ScInS2 (P63/mmc) by r2SCANh (remark: the crystal is unstable) -> decomposition energy for release of solid S 1.071 eV per S atom
ScIn3S6 (R3) by r2SCANh (remark: the crystal is unstable) -> decomposition energy for release of solid S 0.758 eV per S atom
ScInS3 (Fddd) by r2SCANh (remark: the crystal is unstable) -> decomposition energy for release of solid S 0.383 eV per S atom
arsenopyrite iron arsenic sulfide by DFT (r2SCAN) -> decomposition energy for release of solid S 0.67 eV per S atom, first-step mass loss due to S release 9.8 %
Hg3BeS4 (I-42m) by DFT (r2SCAN) (remark: the crystal is unstable) -> decomposition energy for release of solid S 0.35 eV per S atom
La5AgS8 (I-4) by DFT (r2SCAN) (remark: the crystal is unstable) -> decomposition energy for release of solid S -0.17 eV per S atom
KNbS2 (P63/mmc) by DFT (r2SCAN) -> decomposition energy for release of solid S 2.42 eV per S atom, first-step mass loss due to S release 4.1 %
orthorhombic silicon disulfide by DFT (r2SCAN) -> decomposition energy for release of solid S 1.14 eV per S atom, first-step mass loss due to S release 69.5 %
KCu2VS4 (Ama2) by DFT (r2SCAN) -> decomposition energy for release of solid S 1.05 eV per S atom, first-step mass loss due to S release 8.3 %
pyrite-type cobalt phosphosulfide by r2SCAN+rVV10 (remark: the crystal is unstable) -> decomposition energy for release of solid S 0.84 eV per S atom
ordered Hg0.2Cd0.8S (R3m) by DFT (r2SCAN) (remark: the crystal is unstable) -> decomposition energy for release of solid S 0.39 eV per S atom